crystal & space group & theory & remark & result \\
\hline
Fm-3m CoSi2(110) on Fd-3m La2Zr2O7(110) & - & r2SCAN+rVV10 & this method failed a lab check: work of separation & work of separation 1.15 J/m² \\
Pm-3m Ni3Si(100) on I41/a SrZnF4(001) & - & r2SCAN+rVV10 & this method failed a lab check: work of separation & work of separation 0.754 J/m² \\
film of ZnWO4 (110) on BaSnO3 (110), lattice match 2 & - & r2SCAN+rVV10 with HSE06 band edges & - & valence offset (film less substrate) -0.279 eV; conduction offset (film less substrate) 1.48 eV \\
Fm-3m NdSb(100) on Fm-3m MgO(100) & - & r2SCAN+rVV10 & this method failed a lab check: work of separation & work of separation 0.506 J/m² \\
I41/amd ZrSiO4(100) on F-43m GaSb(110) & - & r2SCAN+rVV10 with HSE06 band edges & - & valence offset (film less substrate) -4.63 eV; conduction offset (film less substrate) 1.25 eV \\
Rh (111)/GaGeTe (0001) interface & - & r2SCAN+rVV10 & - & shortest distance across 2.54 Å; interface dipole 0.912 eV \\
film of AgInS2 (101) on Cu2O (110) & - & r2SCAN+rVV10 with HSE06 band edges & - & valence offset (film less substrate) -0.574 eV; conduction offset (film less substrate) -1.07 eV \\
ZnP2 (001) covered by PtTe (0001) & - & r2SCAN+rVV10 with HSE06 band edges & this method failed a lab check: a barrier's change between two metals on one substrate & electron barrier 1.21 eV; hole barrier 0.918 eV \\
Y8CN3 & No. 166 & r2SCAN & - & volume 21.6 Å³ per atom \\
a-Ge0.6Sc0.4O1.8 on top of GaN & - & r2SCAN & a learned potential made the glass & insulator density 3.74 g/cm³; insulator's optical permittivity 3.10 \\
Ni3Sn4 (20-1)/PtS2 (0001) interface & - & r2SCAN+rVV10 & - & shortest distance across 2.19 Å; interface dipole -0.903 eV \\
film of Y2SiO5 (20-1) on CuBS2 (110) & - & r2SCAN+rVV10 with HSE06 band edges & - & valence offset (film less substrate) -2.33 eV; conduction offset (film less substrate) 1.50 eV \\